{"formula": "H at an interstitial site in amorphous In-Ga-Zn oxide (In:Ga:Zn = 1:2:1 at. ratio)", "xc": "HISS", "remark": "a learned potential made the glass; not checked against measurements; some of its traps are shallow in r2SCAN, and may ionise in a larger cell", "standard deviation over sites of the energy as a hydroxyl beside two trapped electrons less that as a hydride (charge -1) [eV]": 0.42}
{"formula": "H interstitial in an amorphous In-Zn mixed oxide (In:Zn = 2:1 by moles of metal)", "xc": "DD-PBE0", "remark": "a learned potential made the glass; not checked against measurements; some of its traps are shallow in r2SCAN, and may ionise in a larger cell", "standard deviation over sites of the energy as a hydroxyl beside two trapped electrons less that as a hydride (charge -1) [eV]": 0.58}
{"formula": "H at an interstitial site in a-InGaZnO₄", "xc": "HSE06 (relaxed in HSE06)", "remark": "a learned potential made the glass; not checked against measurements; some of its traps are shallow in r2SCAN, and may ionise in a larger cell", "standard deviation over sites of the energy as a hydroxyl beside two trapped electrons less that as a hydride (charge -1) [eV]": 0.45}
{"formula": "H interstitial in an amorphous Ga-Zn mixed oxide (Ga:Zn = 1:5 by moles of metal)", "xc": "HSE06 (relaxed in HSE06)", "remark": "a learned potential made the glass; not checked against measurements; some of its traps are shallow in r2SCAN, and may ionise in a larger cell", "standard deviation over sites of the energy as a hydroxyl beside two trapped electrons less that as a hydride (charge -1) [eV]": 0.26}
{"formula": "H at an interstitial site in amorphous In-Ga-Zn oxide (In:Ga:Zn = 2:1:1 at. ratio)", "xc": "HISS", "remark": "a learned potential made the glass; not checked against measurements; some of its traps are shallow in r2SCAN, and may ionise in a larger cell", "standard deviation over sites of the energy as a hydroxyl beside two trapped electrons less that as a hydride (charge -1) [eV]": 0.49}
{"formula": "H at an interstitial site in amorphous In-Ga-Zn oxide (In:Ga:Zn = 5:1:3 at. ratio)", "xc": "HISS", "remark": "a learned potential made the glass; not checked against measurements; some of its traps are shallow in r2SCAN, and may ionise in a larger cell", "standard deviation over sites of the energy as a hydroxyl beside two trapped electrons less that as a hydride (charge -1) [eV]": 0.35}